DFT results

Calculations on tetragonal Ti2Te in I4/mmm with r2SCAN meta-GGA yield a mean interband ε″ (800–2500 nm) of 21.
Calculations on YZrSi2 in Pmc21 with r2SCAN meta-GGA yield a mean interband ε″ (800–2500 nm) of 27.
Calculations on rhombohedral Ag4GeSb3Te8 in R-3m with r2SCAN+rVV10 yield a mean interband ε″ (800–2500 nm) of 19.
With r2SCAN meta-GGA, we obtain for hexagonal RhNb3Se6 in P6322 a mean interband ε″ (800–2500 nm) of 17.
With r2SCAN+rVV10, we obtain for Y6Sb3AsSe2 in C2/m a mean interband ε″ (800–2500 nm) of 1.6.
Calculations on CaZn2GaGe in Imm2 with r2SCAN meta-GGA yield a mean interband ε″ (800–2500 nm) of 16.
Calculations on monoclinic Pd3AgTe in P21/m with r2SCAN meta-GGA yield a mean interband ε″ (800–2500 nm) of 32.
With r2SCAN meta-GGA, we obtain for monoclinic IrPdPt in C2/m a mean interband ε″ (800–2500 nm) of 101.
With r2SCAN meta-GGA, we obtain for RhPd2Pt in P4/mmm a mean interband ε″ (800–2500 nm) of 69.
Calculations on CoNi5Pt2 in I4/mmm with r2SCAN meta-GGA yield a mean interband ε″ (800–2500 nm) of 43.
Calculations on tetragonal Rh3SnB in I4/mcm with r2SCAN meta-GGA yield a mean interband ε″ (800–2500 nm) of 26.
With r2SCAN meta-GGA, we obtain for orthorhombic CaPtBi in Pnma a mean interband ε″ (800–2500 nm) of 17.
With r2SCAN meta-GGA, we obtain for tetragonal Hf3Mn2Rh in P4/mmm a mean interband ε″ (800–2500 nm) of 32.
With r2SCAN meta-GGA, we obtain for orthorhombic Y2Pd2Ge3 in Cmcm a mean interband ε″ (800–2500 nm) of 23.
Calculations on tetragonal YPd6Zn in P4/mmm with r2SCAN meta-GGA yield a mean interband ε″ (800–2500 nm) of 34.
With r2SCAN meta-GGA, we obtain for tetragonal CaAg4Au8 in I4/mmm a mean interband ε″ (800–2500 nm) of 50.
Calculations on VGaAl in Cmmm with r2SCAN meta-GGA yield a mean interband ε″ (800–2500 nm) of 34.
Calculations on La2NbIr3Ge4 in P-4m2 with r2SCAN meta-GGA yield a mean interband ε″ (800–2500 nm) of 31.
Calculations on monoclinic Sc2RhGe2 in C2/m with r2SCAN meta-GGA yield a mean interband ε″ (800–2500 nm) of 28.
Calculations on orthorhombic Zr4C2As in Cmcm with r2SCAN meta-GGA yield a mean interband ε″ (800–2500 nm) of 31.
Calculations on AgAu5Zn6 in Immm with r2SCAN meta-GGA yield a mean interband ε″ (800–2500 nm) of 18.
Calculations on tetragonal Ag9InAl2 in P4/mmm with r2SCAN meta-GGA yield a mean interband ε″ (800–2500 nm) of 16.
With r2SCAN meta-GGA, we obtain for hexagonal YMgZn in P63/mmc a mean interband ε″ (800–2500 nm) of 16.
Calculations on orthorhombic SrPt5Si3 in Cmcm with r2SCAN meta-GGA yield a mean interband ε″ (800–2500 nm) of 28.
With r2SCAN meta-GGA, we obtain for monoclinic PdAu4In in C2/m a mean interband ε″ (800–2500 nm) of 29.
Calculations on tetragonal V2B in I4/mcm with r2SCAN meta-GGA yield a mean interband ε″ (800–2500 nm) of 37.
With r2SCAN meta-GGA, we obtain for orthorhombic Y2HfCu4Ge4 in Immm a mean interband ε″ (800–2500 nm) of 26.
With r2SCAN meta-GGA, we obtain for hexagonal Sc4AuGeC2 in P-6m2 a mean interband ε″ (800–2500 nm) of 15.
With r2SCAN+rVV10, we obtain for Ba3Bi2F in Cmcm a mean interband ε″ (800–2500 nm) of 3.6.
Calculations on hexagonal Nb2RuGa3 in P63/mmc with r2SCAN meta-GGA yield a mean interband ε″ (800–2500 nm) of 40.
Calculations on tetragonal MgPt5Sb in P4/mmm with r2SCAN meta-GGA yield a mean interband ε″ (800–2500 nm) of 40.
With r2SCAN+rVV10, we obtain for TiTaSe4 in C2/m a mean interband ε″ (800–2500 nm) of 13.